DFT results

We ran DFT-PBEsol on ZrVN2 in I41/amd (remark: not the ground state) and found that its DOS within ~0.4 eV of E_F is 0.688 states/eV per atom, its DOS spin polarization near E_F is 33.54 % and its maximum atom-resolved spin moment is 0.826 Bohr magnetons.
We ran vdW-DF3-opt1 on rock-salt hafnium carbide in Fm-3m, #225 and found that its DOS within ~0.4 eV of E_F is 0.141 states/eV per atom.
When H4LiNa3Se4 in P2, #3 is calculated with DFT-PBEsol (remark: doubtful: the cell and its end members may not have kept one structure), the energy of mixing ΔE_mix (reference states: LiHSe and NaHSe, both in space group Ama2) is 9.280 meV/atom.
We ran DFT (r2SCAN) on the (010) surface of Sn5GeSe6 in C2/m (6.2 Å film) and found that its nearest-neighbor distance averaged over all atoms is 2.865 Å, its z_max − z_min of the slab's atomic positions is 4.023 Å and its smallest interatomic separation is 2.801 Å.
When LaH2F in P63mc is calculated with DFT (r2SCAN), the energy of mixing ΔE_mix (reference states: LaF3 and LaH3, both in space group P63/mmc) is 30.73 meV/atom.
We ran HISS on a (100)-oriented surface of Ge2NiTi in P4/nmm, #129 (11.0 Å slab) (remark: doubtful: it includes the strain energy of another functional's geometry) and found that its γ_surf is 1.8 J/m².
We ran DFT (r2SCAN) on Au-site Zn (Zn_Au) (next to 1 Au, 1 In and 6 Sn) in Au2InSn3 in P-6m2, #187 (1 in every 12 substituted) (remark: doubtful) and found that its substitutional energy is 0.3 eV.
We ran SevenNet-0 (machine-learned potential) on C2GePbSi16 in Cm, #8 (remark: doubtful: the cells may differ in a second way, such as a distortion that only some of them made, so their differences needn't come from the stated change) and found that its volume is 20 Å³ per atom.
When a (110)-oriented surface of CuGeSr in I41md, #109 (6.1 Å slab) is calculated with DFT-PBEsol, the γ_surf is 0.9 J/m².
We ran DFT-PBEsol on the (010) surface of Ba2HgO2Br2 in C2/m (10.6 Å film) and found that its E_vac − E_CBM is 2.0 eV.
We ran DFT (r2SCAN) on a neutral Ti monovacancy (V_Ti) (site 2 of 4) in Sb2Ti8Zn in P-1, #2 (cell size N_atoms = 33) (remark: doubtful: the average over energy may be far from the value at the Fermi level itself, and can even change the other way) and found that its DOS within ~0.4 eV of E_F is 1.048 states/eV per atom.
When HfTiV10 in C2/m, #12 is calculated with PET-OMAD-S (machine-learned potential), the formation enthalpy is 0.1 eV per atom.